compound	space group	system	functional	remark	result
interstitial O in a-InGaZnO$_4$ cooled at a rate of 270 K ps⁻¹	-	site where it relaxes to a peroxide ion at charge 0, O bonded to Zn (1.94, 1.98 Å) and its partner O to Zn (1.93 Å), In (2.15 Å), E$_F$ at the conduction band bottom, against ½O$_2$	HSE06	a learned potential made the glass; not checked against measurements, and a related check on crystals missed; one site in one model; includes a lasting rearrangement of the glass	E$_f$ (q = -2) -0.61 eV
MgZnO$_2$:Hf (space group Pmc2₁) with Hf substituting 12.5% of Zn, [Hf_Zn] = 2.6×10²¹ cm⁻³	-	chemically ordered alloy, periodic neutral impurities, r2SCAN lattice of the undoped host, spin-orbit coupling neglected	r²SCAN	not checked against measurements; the host is distorted throughout the cell	dopant-induced VB edge shift (host-core reference) -0.199 eV; Bloch character retained by the valence band edge 63 %; percentage contribution of hafnium to the valence band maximum (VBM) 0.5 %
gas-phase protolysis Ni(CH2CHCH2)Cp + CH3CH2OH → Ni(CH2CHCH2)(CH3CH2O) + CpH	-	-	ωB97X-D3(BJ)	-	reaction entropy change ΔS at 298 K and a pressure of 1 bar 15.7 J/(mol K); ZPE contribution to the enthalpy of reaction -3.1 kJ mol⁻¹
Al3Ir	P63/mmc	free-standing 1.2 nm thick (10-10) film, 10 atomic layers, both faces Al-terminated	RPBE on rescaled r²SCAN geometries	partly reconstructed from the ideal cut	Fermi-level DOS per atom 0.349 states/(eV atom)
amorphous In-Ga-Zn oxide (In:Ga:Zn = 4:2:3)	-	O atom (bonded to 2 In and 1 Zn; 2.97 Å from the defect) at an O vacancy with one H 2.2 Å away (charge -1; as H on metal; the missing O was bonded to 1 In, 1 Ga and 2 Zn; the metals nearest to the vacant site are Zn at 1.4 Å, Ga at 1.5 Å, Zn at 2.0 Å, In at 2.4 Å and Zn at 3.4 Å)	LAK on r²SCAN geometries	such values missed their lab check; a learned potential made the glass; it may ionize in a larger cell; metals trap two of the electrons, and in HSE06 such forms are almost never as stable as charge +1	C_Q(¹⁷O) 4.91 MHz
β-Si3N4(0001) with 6.0 NH2 and 6.0 NH per nm²	-	band of the antisymmetric N-H stretch of weakly hydrogen-bonded NH2 bonded to Si (one mode per cell) at the reacting site after the step N-H* + N-Hf(NH2)3* → (N)2Hf(NH2)2* + NH3 (earlier: HfCl4 binds at N-H and loses Cl as HCl, then NH3 replaces the grafted group's Cl with NH2, releasing HCl (three times)), 1.5 nm² cell	rev-vdW-DF2	not checked against measurements; the product may have lower forms	I$_{IR}$ per cell (E ⊥ surface) 2.2 km/mol
alpha-Al2O3	R-3c	Tc on Al's site, charge 0, spin 1, about C1 symmetry, nucleus: Al with 6 O at 1.85 to 1.99 Å, 3.53 Å from the atom with the most spin	DD-PBE0 on HSE06 geometries	-	²⁷Al quadrupolar coupling constant -3.87 MHz; Voronoi spin population of the atom 0.004 electrons
rutile O$_2$Ti	P4$_2$/mnm	Pt-on-Ti substitution, μ$_{tot}$(q = +1) = 1 μB, μ$_{tot}$(q = 0) = 0 μB	r²SCAN + one-dimensional multiphonon theory with HSE06 coupling	depends on the cell's size; other routes probably dominate; such values missed their lab check badly, and real capture can be far faster	electron capture cross-section σ$_n$ at room temperature via direct multiphonon emission, defect charge q = +1 before capture 8.2e-23 cm²
Zn-substituted AlP (F-43m, Al-site dopant fraction 6.25%, dopant concentration 1.5×10²¹ cm⁻³)	-	periodic dopants in the neutral charge state, lattice vectors of the r2SCAN-relaxed undoped host, spin-orbit effects omitted	TASK on r²SCAN geometries	not checked against measurements	dopant-induced VB edge shift (host-core reference) 0.209 eV; Bloch character retained by the valence band edge 88 %; percentage contribution of zinc to the valence band maximum (VBM) 5.5 %; conduction-band shift ΔE$_c$ relative to the undoped crystal, aligned at the host cores 0.143 eV; spectral weight retained by the conduction band edge 98 %; zinc character of the conduction band edge 2.7 %
α-Ge	-	substitutional Ir impurity, lowest-energy configuration for each charge state	r²SCAN	the spin is unsure; one charge would lose its carrier to a band	(0/-1) charge transition level above the VBM 0.44 eV; dε(0/-1)/dP, referenced to the VBM 2 meV/GPa; ∂(E$_{CBM}$ − ε(0/-1))/∂P 45 meV/GPa
Ta	Im-3m	interstitial H at the 1/2⟨111⟩ 71° mixed dislocation, Burgers vector 1/2⟨111⟩, line along ⟨111⟩, glide plane (110), one defect per 8.5 Å of line	PBEsol	-	H nearest-neighbour distance in bulk 1.90 Å; Löwdin atomic charge on H (bulk) -0.10 e
a-InGaO (In:Ga = 1:1)	-	Ga atom (bonded to 5 O; 2.35 Å from the defect) at interstitial H (charge +1; as a hydroxyl; nearest metals Ga at 2.4 Å, Ga at 2.4 Å, In at 2.8 Å, In at 2.9 Å and Ga at 3.0 Å)	r²SCAN	such values missed their lab check; a learned potential made the glass; includes a lasting rearrangement of the glass	⁷¹Ga quadrupolar coupling constant C_Q 14.5 MHz; quadrupolar asymmetry 0.55
antipolar orthorhombic Pbca HfO$_2$ with cation fractions of 6.25% magnesium and 6.25% tungsten	-	zero pressure, one Hf$_{28}$Mg$_2$W$_2$O$_{64}$ SQS	HSE06 on r²SCAN+rVV10 geometries	not checked against measurements	energy above the polar orthorhombic phase (Pca2_1) -5.0 meV per formula unit
TiI adsorbate on Al-terminated Al$_3$Ti(110) bearing 10.7 C atoms nm⁻²	-	slab cell with a surface area of 1.4 nm²	optB88-vdW//rev-vdW-DF2	the same calculation in rev-vdW-DF2 missed its lab check on clean surfaces; the surface itself rearranges; the layer has a lower arrangement that the search missed; may include a further rebuilding of the surface	formation energy, ΔE$_{form}$, using solid Ti, HI gas and H$_2$ gas as references -3.95 eV
Be-substituted BAs (F-43m, B-site dopant fraction 3.12%, dopant concentration 1.1×10²¹ cm⁻³)	-	periodic dopants in the neutral charge state, lattice vectors of the r2SCAN-relaxed undoped host, spin-orbit effects omitted	HSE06 on r²SCAN geometries	not checked against measurements	depth of the Fermi level below the VBM (pristine host, same hole density, compensating jellium) 0.392 eV
hydrogenated amorphous silicon carbide (a-SiC:H, 42 at.% H, Si$_{40}$C$_{44}$H$_{60}$ cell)	-	reaction Si-H + H2S → Si-SH + H2 of one molecule with one Si-H bond, site-averaged over 3 representative bonds	PBE0-D3(BJ) on r²SCAN+rVV10 geometries	barely checked against measurements; the glass is a bond-switching model; probably about 0.2 eV too low, to judge by coupled cluster on molecules	transition-state energy relative to the gas-phase molecule and pristine glass 2.35 eV; activation energy relative to the molecule's lowest-energy state next to the bond 2.34 eV
baddeleyite-type HfO$_2$	-	Ti-on-Hf substitution paired with the O self-interstitial, charge +1, spin 1/2, about C1 symmetry, nucleus: O with 3 Hf at 2.04 to 2.13 Å and 1 O at 2.33 Å, 2.33 Å from the atom with the most spin	HSE06	-	integrated p spin density inside the atomic PAW sphere 0.074 electrons
Ni2Al3	P-3m1	Si on Ni's site, rich limits set by the pure elements or spontaneous vacancies, ignoring other compounds	optB86b-vdW on r²SCAN geometries	not checked against measurements	dissolution energy of Si from bulk Si (Ni-rich) 1.78 eV; dissolution energy of Si from bulk Si (Al-rich) 0.24 eV
the reaction Cu(Cp)* → Cu* + (Cp)* on Al/Cu-terminated η2-CuAl(001) (axes b < c < a)	-	-	optB88-vdW//rev-vdW-DF2	the same calculation in rev-vdW-DF2 missed its lab check	activation barrier relative to the adsorbed reactant 0.34 eV
monoclinic Hf$_{0.5}$Zr$_{0.5}$O$_2$, space group P21/c, with Ga on 9.38% and P on 9.38% of cation sites	-	zero pressure, one Hf$_{13}$Zr$_{13}$Ga$_3$P$_3$O$_{64}$ SQS	r²SCAN+rVV10	-	average Bader charge of Ga 2.01 e; average Bader charge of Hf 2.72 e; average Bader charge of Zr 2.68 e; average Bader charge of P 3.87 e; average Bader charge of O -1.37 e
the gas-phase protolysis NbH3Cp2 + N2H4 → NbH3(NH2NH)Cp + CpH	-	-	r²SCAN-D4//ωB97X-D3(BJ)	the same calculation in ωB97M-V missed its lab check on activation energies	H(TS) − H(separated reactants) at 298 K on the singlet (S = 0) surface 99.6 kJ mol⁻¹
C	Fd$\bar{3}$m	substitutional Al impurity paired with a substitutional B impurity, charge state +1, total spin 1/2, point group approx. Cs	HSE06	probably depends on the cell's size	summed spin population Σρ(Al) 0.05 electrons; summed spin population Σρ(B) 0.00 electrons; summed spin population Σρ(C) 0.95 electrons
TaSi2	P6222	C40 structure, in shear on (0001) along [01-10], other stresses relaxed	r²SCAN	-	stored elastic energy under 18.8% shear deformation 212.5 meV per atom; stored elastic energy under 19.2% shear deformation 221.2 meV per atom; stored elastic energy under 20.1% shear deformation 236.6 meV per atom; stored elastic energy under 21% shear deformation 251.2 meV per atom
superlattice of alternating rutile TiO$_2$ and GeO$_2$ layers in the (101) orientation	-	3 cation layers alternating with 1, unstressed P21/c phase, parent rutile axes, single-domain state at 0 K, strain held fixed	PBEsol	the same calculation in r2SCAN+rVV10 missed its lab check; undoped rutile TiO2 comes out much too soft	static relative permittivity ε$_r$ (lowest principal value) 59.4; principal static dielectric constant ε$_2$ (ε$_1$ ≤ ε$_2$ ≤ ε$_3$) 97.1; maximum principal static relative permittivity 275
gaseous PhSH	-	name: benzenethiol	G0W0@ωB97X-D3(BJ)//ωB97X-D3(BJ)	-	binding energy of occupied level 13 counted down from the HOMO, degenerate levels counted once 20.0 eV
layered hexagonal (held flat) ZnO with Na on 4.17% of the cation sites and Ga on 4.17% of the cation sites	-	stress-free, one quasi-random Zn44Na2Ga2O48 cell	r²SCAN+rVV10	not checked against measurements	a-axis lattice constant 3.424 Å; c-axis length 4.431 Å
NiCl2 adsorbed on Ni/Si-terminated NiSi(010) (axes b < a < c)	-	-	optB88-vdW//rev-vdW-DF2	the same calculation in rev-vdW-DF2 missed its lab check; some starts fell apart, so it may be short-lived	energy of adsorption (negative = exothermic) -3.70 eV; formation energy, ΔE$_{form}$, using solid Ni, HCl gas and H$_2$ gas as references -2.43 eV
Ir(CH2CHCHCH2)Cp adsorbed on Ir(100)	-	-	rev-vdW-DF2	-	change in zero-point energy upon adsorption -0.08 eV; net adsorbate charge (Bader partitioning of the electron density) 0.15 e; adsorption-induced work function change at a coverage of one adsorbate per 1.86 nm² -1.42 eV; wavenumber of the stiffest harmonic adsorbate mode 3113 cm^-1
a regular Si-O bond near the interface of SiO2 on Si0.75Ge0.25(001) strained to Si	-	0.6 Å into the Si0.75Ge0.25 from interface 1, total charge 0, reaction: Si-O + HF → Si-F + H-O	r²SCAN + harmonic transition-state theory	one path at one site in one model; only H's modes are counted, with one too many at the saddle; no tunnelling; not checked against measurements	forward H/D kinetic isotope effect at 125 °C 1.5; forward H/D kinetic isotope effect at 400 °C 1.3; k$_r$,H/k$_r$,D at 125 °C 1.8; k$_r$,H/k$_r$,D at 400 °C 1.4
reactant complex (RC) for the ligand-exchange reaction CuI + TiCl$_4$ → CuCl + TiCl$_3$I in the gas phase	-	2S+1 = 1	ωB97X-D3(BJ)	-	Cu–I separation for the bond that undergoes scission in the reaction 2.37 Å; bond order (Mayer) of the Cu–I bond broken on going from reactants to products 1.06; Ti–Cl separation for the bond that undergoes scission in the reaction 2.26 Å; bond order (Mayer) of the Ti–Cl bond broken on going from reactants to products 0.82; Cu–Cl separation for the bond created by the reaction 2.20 Å; Mayer bond order of the new Cu–Cl bond made by the reaction 0.52
rhombohedral BaO$_3$Ti	-	Zn interstitial	DD-RSH-CAM	a lower state may be missing; this method missed its lab check on levels	zero-phonon line for hole capture in charge state +1 3.71 eV; lattice relaxation energy for hole capture by the +1 charge state 1.20 eV; avg. phonon energy (h⁺ capture at q = +1) 79 meV; lower-bound estimate of the Huang–Rhys parameter S for hole trapping in charge state +1 15.3; classical activation energy for non-radiative capture of a hole by the defect with charge +1 1.31 eV; PL peak position for radiative hole capture by the +1 charge state 2.51 eV
bare, distorted (100) surface of cubic TaN	-	C atom (in C6H18N3Sn; bonded to 3 H and N; one of 6 alike) of reacted Sn(NMe2)4 (split into C6H18N3Sn (on Ta) and C2H6N (on Ta)), coverage 0.65 × 10¹⁴ cm⁻²	RPBE ΔSCF on r²SCAN+rVV10 geometries	its lab check passed, but had no case like this; the thin slab distorts; the surface is metastable, as it has a lower form; the slab is probably too thin, so it may be 0.4 eV off; other products may be lower	E$_B$(C 1s) (E$_F$ = 0, calibrated to one experimental line) 286.16 eV